Calculated properties

We ran r2SCAN on the Si-Si pair (SiAl–SiAl) in theta-aluminum(III) oxide in C2/m (charge 0, Cs symmetry, atom: one of the defect's two Si, with 4 O and 1 Si as neighbours) and found that its on-site force constant along the stiffest axis (all other atoms fixed) is 32.0 eV/Å², its middle eigenvalue of the on-site force-constant matrix with all other atoms held fixed is 28.5 eV/Å² and its smallest eigenvalue of the on-site force-constant matrix with all other atoms held fixed is 20.6 eV/Å².